DFT results

U$_{5}$Co$_{9}$B$_{4}$ in P6/mmm by r2SCAN -> E$_{form}$ -0.2 eV per atom
CoNiSn in P6$_{3}$/mmc by r2SCAN+rVV10 -> E$_{form}$ 0.0 eV per atom
Ta2TeSe3 in P63mc by vdW-DF-cx -> E$_{form}$ -0.7 eV per atom
BaAc$_{2}$Th$_{2}$O$_{8}$ in R$\bar{3}$m by r2SCAN -> E$_{form}$ -3.7 eV per atom
HfZrO4 in P21/m by r2SCAN -> E$_{form}$ -3.7 eV per atom
Na$_{2}$AgSb in F$\bar{4}$3m by r2SCAN+rVV10 -> E$_{form}$ -0.4 eV per atom
Li$_{2}$PdO$_{2}$ in I4/mmm by r2SCAN -> E$_{form}$ -1.3 eV per atom
RbMnI$_{3}$ in P6$_{3}$/mmc by r2SCAN+U -> E$_{form}$ -1.2 eV per atom
BiCuSCl$_{2}$ in Cmcm by HSEsol -> E$_{form}$ -0.7 eV per atom
half-Heusler NiZnSb by r2SCAN -> E$_{form}$ -0.2 eV per atom
KCr2F5 in P4/mmm by PBE -> E$_{form}$ -2.4 eV per atom
Mn$_{2}$Hf$_{2}$Ta$_{3}$O$_{13}$ in C2/m by PBE -> E$_{form}$ -2.7 eV per atom
ZrNbF$_{8}$ in Cmmm by r2SCAN -> E$_{form}$ -3.6 eV per atom
GeP in P4/mmm by r2SCAN+D4 -> E$_{form}$ 0.1 eV per atom; vs experiment: GeP (C2/m): formation enthalpy = -21 kJ/mol (298.15 K)
Li6Si2O7 in P-421m by r2SCAN+rVV10 -> E$_{form}$ -2.6 eV per atom
BaFe$_{2}$Ge$_{2}$ in I4/mmm by r2SCAN+rVV10 -> E$_{form}$ -0.2 eV per atom
ZrTiAgZn in F$\bar{4}$3m by r2SCAN -> E$_{form}$ -0.1 eV per atom
ZrPtGe in Pnma by HSE06 -> E$_{form}$ -1.2 eV per atom
KCu$_{2}$Mo$_{2}$Cl$_{9}$ in P1 by r2SCAN -> E$_{form}$ -1.1 eV per atom
AuCd in P$\bar{3}$ by r2SCAN -> E$_{form}$ -0.2 eV per atom; vs experiment: AuCd (phase not stated): formation enthalpy = -9.28 kcal/mol, or -0.201 eV/atom (298.15 K)
TiMn2Pt3Sb3 in C222 by r2SCAN -> E$_{form}$ -0.7 eV per atom
Ca2Pd3Zn14 in R-3m by r2SCAN -> E$_{form}$ -0.4 eV per atom
Ba2Be2HfO6 in R-3m by HSE06 -> E$_{form}$ -3.1 eV per atom
KCaPd$_{2}$H$_{6}$ in Fm$\bar{3}$m by r2SCAN -> E$_{form}$ -0.4 eV per atom